[PBEsol] Sr4CdPbP2As2 (No. 6): E_f = -0.81 eV per atom
[r2SCAN] Co3CuAl2 (P4mm) (remark: doubtful): elastic stiffness c44 = 137.2 GPa, isotropic Poisson ratio (VRH) = 0.263, isotropic aggregate V_P = 5.735 km/s, transverse elastic wave velocity in the polycrystal = 3.253 km/s, Debye characteristic temperature from elastic data = 475.0 K
[PBEsol] Ag2MnPbS4 (No. 121) (remark: without LO-TO splitting): highest-frequency Γ mode without LO–TO splitting = 355 cm^-1
[rVV10] AlIn3Te8 (No. 8): DOS near E_F (about ±0.4 eV) = 0.356 states/eV per atom
[PBEsol] Lu2Zr2Se7 (No. 227): isotropic aggregate V_P = 3.789 km/s, transverse elastic wave velocity in the polycrystal = 1.581 km/s, Debye characteristic temperature from elastic data = 180.3 K
[N12] half-Heusler ZrRuTe, +1.6% uniaxial strain along [111]: total energy per atom referenced to zero strain = 2.791 meV per atom, uniaxial stress (tension positive) = 2.843 GPa
[rVV10] MgTl2Se4 (No. 166): V/N = 29.5 Å³ per atom
[HSE06] CaZnCu (No. 129) (remark: doubtful: it includes the strain energy of another functional's geometry): E_f = -0.14 eV per atom
[PBEsol] Sr2Ir2CdSi (P4mm): DOS near E_F (about ±0.4 eV) = 0.338 states/eV per atom, maximum zone-centre vibrational frequency of the computational cell = 388.7 cm^-1
[PET-OMAD-S (machine-learned potential)] In2GaAlSb4 (No. 156): V/N = 31.6 Å³ per atom
[optB88-vdW] Ca4TaNbN6 (No. 5): E_f = -1.52 eV per atom
[r2SCAN] Li2HgGeS2Te2 (No. 5) (remark: without LO-TO splitting): highest-frequency Γ mode without LO–TO splitting = 382 cm^-1